When the rhombohedral In<sub>2</sub>Zn<sub>2</sub>Mg<sub>2</sub>Sr (11-20) surface (space group R-3m, #166) (film thickness 6.9 Å) is calculated with DFT-r2SCAN, the nearest-neighbor distance averaged over all atoms is 2.830 angstrom, the vertical distance between the film's topmost and bottommost nuclei is 5.090 angstrom and the smallest interatomic separation is 2.591 angstrom.

We ran DFT-r2SCAN on cubic Al<sub>2</sub>IrV (space group Fm-3m, #225) and found that its magnetization M is 0.7 μ_B/atom.

We ran DFT-r2SCAN on Lu<sub>Sc</sub> (site 3 of 3) in monoclinic Sc<sub>5</sub>AsTe<sub>5</sub> (space group C2/m, #12) (1/20 substitution) and found that its lattice parameter along the a axis is 12.96 angstrom, its lattice constant b is 5.816 angstrom, its cell length c is 8.184 angstrom, its doped-site bond distance d<sub>avg</sub>, averaged over the 6 nearest neighbours is 2.933 angstrom and its relative variation of the volume per atom is 0.569 %.

We ran DFT-HSE06 on a neutral Sn-on-Cu antisite in Cu6SnO8 (space group Fm-3m) (30-atom cell) (remark: doubtful: the run may have ended in a false, metastable or unconverged electronic or spin state) and found that its density of states N(E) averaged over approximately E<sub>F</sub> ± 0.4 eV is 0.292 states/eV per atom.

We ran DFT-r2SCAN on a neutral Al vacancy in V7Al (space group Cmmm) (32-atom cell, Al-rich) and found that its E<sub>f</sub> is 3.4 eV.

When tetragonal MnCuCs<sub>2</sub>Cl<sub>6</sub> (space group I4/mmm, #139) is calculated with SevenNet-0 (machine-learned potential), the second-order elastic constant C<sub>44</sub> is 9.33 GPa, the isotropic Poisson ratio (VRH) is 0.264, the longitudinal wave speed c<sub>L</sub> in a polycrystal is 2.813 km/s, the polycrystalline transverse sound velocity is 1.594 km/s and the Θ<sub>D</sub> (elastic) is 172.5 K.

When Cd<sub>Te</sub><sup>0</sup> (site 3 of 6) in orthorhombic Zn<sub>3</sub>Cd<sub>2</sub>MgTe<sub>6</sub> (space group Pmm2, #25) (24-atom simulation cell, with respect to the elemental phases) is calculated with DFT-HSE06 (remark: doubtful: it includes the strain energy of another functional's geometry), the E<sub>f</sub> is 3.9 eV.

We ran DFT-r2SCAN on the (10-10) surface of SrPtIn (space group P-62m) (6.6 Å film) and found that its nearest-neighbor distance averaged over all atoms is 2.873 angstrom, its vertical distance between the film's topmost and bottommost nuclei is 5.355 angstrom and its smallest interatomic separation is 2.748 angstrom.

When the (101) surface of Ti2Cr (space group I4/mmm) (11.6 Å film) is calculated with DFT (LDA), the electron work function is 3.4 eV.

We ran DFT-r2SCAN on tetragonal Sc<sub>4</sub>AsTe<sub>4</sub> (space group I4/m, #87) and found that its ΔH<sub>f</sub> is -1.4 eV atom⁻¹.

When tetragonal MoTa<sub>3</sub> (space group P4/nmm, #129) is calculated with DFT-r2SCAN, the density of states N(E) averaged over approximately E<sub>F</sub> ± 0.4 eV is 1.059 states/eV per atom.

When Ni<sub>Zn</sub> in cubic spinel Ga<sub>2</sub>ZnO<sub>4</sub> (1/4 substitution) is calculated with DFT-r2SCAN (remark: doubtful: the run may have ended in a false, metastable or unconverged electronic or spin state), the substitution energy E<sub>sub</sub> is 2.3 eV.

When tetragonal CdLi<sub>2</sub>SiS<sub>4</sub> (space group I-4, #82) is calculated with DFT-r2SCAN, the hole effective mass m<sub>h</sub>* harmonically averaged over directions is 1.364 m₀.

We ran PBEsol+DMFT on PtCo8 (space group I4/mmm) and found that its long-time d-shell moment in the paramagnet (maximum over sites) is 0.753 μ_B, its maximum short-time (τ = 0) d-shell moment is 1.620 μ_B and its effective mass enhancement is 2.175.

When the (010) surface of Bi2InSbTe6 (space group Imm2) (9.5 Å film) is calculated with DFT-PBEsol (remark: doubtful: the cells may differ in a second way, such as a distortion that only some of them made, so their differences needn't come from the stated change), the specific surface energy is 0.2 J/m².

When Li<sub>i</sub><sup>0</sup> in monoclinic HgSn<sub>2</sub>MgTe<sub>4</sub> (space group P2/m, #10) (32-atom simulation cell, with respect to the elemental phases) is calculated with SCAN (remark: doubtful: it includes the strain energy of another functional's geometry), the E<sub>f</sub> is -1.0 eV.

When P<sub>i</sub><sup>0</sup> in tetragonal Y<sub>4</sub>P<sub>3</sub>Se (space group I4/mmm, #139) (supercell of 32 atoms) is calculated with DFT-HSE06, the density of states N(E) averaged over approximately E<sub>F</sub> ± 0.4 eV is 0.210 states/eV per atom.

When a thin (100)-oriented layer of AlSc<sub>2</sub>N<sub>3</sub> (~11 Å thick ({211} of the parent cubic lattice), outermost Sc replaced by Y) is calculated with DFT-PBEsol, the density of states N(E) averaged over approximately E<sub>F</sub> ± 0.2 eV is 0.299 states/eV per atom.

When rhombohedral BiInO<sub>2</sub> (space group R-3m, #166) is calculated with HISS, the density of states N(E) averaged over approximately E<sub>F</sub> ± 0.2 eV is 0.110 states/eV per atom.

We ran DFT-r2SCAN on Au<sub>Pd</sub> in cubic InPdTi<sub>6</sub> (space group Pm-3, #200) (1/4 substitution) and found that its substitution energy E<sub>sub</sub> is -0.3 eV.

We ran DFT-r2SCAN on the (11-20) surface of BaPd2Ge (space group R-3m) (4.4 Å film) and found that its electron work function is 3.3 eV.

When V<sub>Sc</sub><sup>0</sup> (site 2 of 3) in monoclinic AlScN<sub>2</sub> (space group P2/m, #10) (supercell of 32 atoms) is calculated with DFT-r2SCAN, the avg. 1NN radial relaxation around the defect (+ outward, − inward) is 0.057 angstrom and the maximum change in position of a host atom is 0.103 angstrom.

We ran DFT-HSE06 on the triclinic La<sub>6</sub>CN<sub>2</sub> (110) surface (space group P-1, #2) (film thickness 6.2 Å) (remark: doubtful: it includes the strain energy of another functional's geometry) and found that its specific surface energy is 0.7 J/m².

We ran PBEsol+D3 on the monoclinic BaN<sub>3</sub>Cl (010) surface (space group P2<sub>1</sub>/m, #11) (film thickness 4.4 Å) (remark: doubtful: it includes the strain energy of another functional's geometry) and found that its specific surface energy is 0.4 J/m².

We ran PBEsol+DMFT on the trigonal PbCoRuO<sub>6</sub> (11-20) surface (space group P312, #149) (film thickness 5.0 Å) and found that its long-time d-shell moment in the paramagnet (maximum over sites) is 2.647 μ_B and its maximum short-time (τ = 0) d-shell moment is 2.854 μ_B.

We ran DFT-PBEsol on the (100) surface of CaLa2Pd2 (space group P4/mbm) (11.9 Å film) and found that its electron work function is 2.8 eV.

We ran HSE06+D3(BJ) on triclinic Mo<sub>3</sub>TaS<sub>4</sub>Se<sub>4</sub> (space group P1, #1) and found that its density of states N(E) averaged over approximately E<sub>F</sub> ± 0.4 eV is 0.210 states/eV per atom.

We ran DFT-PBEsol on the (10-11) surface of Ir3Co2 (space group R-3m) (6.9 Å film) and found that its density of states N(E) averaged over approximately E<sub>F</sub> ± 0.2 eV is 1.434 states/eV per atom, its DOS spin polarization near E<sub>F</sub> is -18.66 % and its largest single-site spin moment (m<sub>max</sub>) is 1.731 μ_B.

When Ag<sub>Ge</sub> (site 2 of 2) in monoclinic HfGe<sub>3</sub>O<sub>8</sub> (space group P2/m, #10) (1/12 substitution) is calculated with DFT-PBEsol (remark: doubtful), the calculated maximum gap around the Fermi energy is 0.692 eV.

When V<sub>Se</sub><sup>0</sup> (site 6 of 6) in a sheet of Ta<sub>4</sub>Co<sub>2</sub>PdSe<sub>12</sub> (38-atom simulation cell, with respect to the elemental phases) is calculated with DFT-r2SCAN (remark: doubtful: it includes the strain energy of another functional's geometry), the E<sub>f</sub> is 2.4 eV.

When Ta<sub>Co</sub><sup>0</sup> in cubic ZnCoRhTa (space group F-43m, #216) (supercell of 32 atoms) is calculated with PBEsol+DMFT, the long-time d-shell moment in the paramagnet (maximum over sites) is 0.480 μ_B and the maximum short-time (τ = 0) d-shell moment is 1.466 μ_B.

When cubic InCaF<sub>6</sub> (space group Fm-3m, #225) is calculated with DFT-PBEsol (remark: without LO-TO splitting), the top zone-centre optical mode is 526 cm-1.